First-principles data

a (100)-oriented AgIn2AsSe2 surface (I-4m2) (4.3-Å-thick slab) was studied in GGA-PBEsol, where its calculated minimum direct band gap equals 0.328 eV.
Within PET-OMat-S (machine-learned potential), Hf3Ni2SiGe3 (Cm) is found to have a polycrystalline shear wave velocity of 2.348 km/s and an elastic Debye temperature θ_D of 311.2 K.
A molybdenum-on-lead substitution (3-fold site) in minium (red lead) (1 in every 12 substituted) was studied in GGA-PBEsol (remark: doubtful: two programs disagree under PBEsol), where its energy of substitution equals -3.0 eV.
CsBiSTe (R3m) was studied in sX-LDA (remark: doubtful), where its m_h* (harmonic average over directions) equals 0.646 mₑ.
Within N12, the (010) facet of osmium ditelluride (OsTe2) (Pnnm) (12.8-Å-thick slab) is found to have an electron affinity (EA) of 4.4 eV.
TaNb2MoAs4 (P1) was studied in HSE, where its calculated energy band gap equals 0.0 eV.
Within HSEsol, a (110)-oriented CuSbTe surface (Pnma) (8.2-Å-thick slab) is found to have an ionization energy of 5.3 eV.
Within GGA-PBEsol, magnesium germanide (Mg2Ge) (P4/nmm) is found to have an electronic DOS in a window of about ±0.4 eV centered on the Fermi energy of 0.285 states/eV per atom.
a (010)-oriented ordered In0.5Al0.5Se surface (P-1) (5.0-Å-thick slab) was studied in TM, where its electron affinity (EA) equals 3.6 eV.
Within r2SCAN+SOC, a sulfur-on-tellurium substitution (site 2 of 3) in Cd2ZnTe3 (Cc) (1 in every 18 substituted) (remark: doubtful: it includes the strain energy of another functional's geometry) is found to have an energy of substitution of -0.4 eV.
Within LC-ωPBE, Y6ZnGeN8 (P-42m) is found to have a calculated largest E_g near the Fermi energy of 6.451 eV and a calculated ε(lowest unoccupied) − ε(highest occupied) of 6.451 eV.
The (001) facet of tin dioxide (SnO2) (Fd-3m) (6.7-Å-thick slab) was studied in HSE06@PBE, where its electron affinity (EA) equals 4.8 eV. In the lab, SnO2 (P42/mnm) shows an electron affinity of 4.8 eV.
Within r2SCAN+SOC, a (100)-oriented V2WSi2 surface (P4/mbm) (16.1-Å-thick slab) is found to have an electronic DOS in a window of about ±0.2 eV centered on the Fermi energy of 0.690 states/eV per atom.
S substituting for Cl in trigonal Na3InCl6 (P-31c) (1 in 24) was studied in HISS, where its calculated largest E_g near the Fermi energy equals 2.990 eV, its calculated ε(lowest unoccupied) − ε(highest occupied) equals 2.990 eV, its total magnetic moment per cell equals 1 μ_B and its maximum spin magnetic moment on a single atom equals 0.706 μ_B.
Within r²SCAN, N substituting for O in Ra2CaPtO6 (Fm-3m) (1 in 24) is found to have an electronic DOS in a window of about ±0.4 eV centered on the Fermi energy of 0.637 states/eV per atom.
Within MACE-MPA-0 (machine-learned potential), Hf3Nb3Si2 (R-3) is found to have a mean atomic volume of 18 A^3/atom.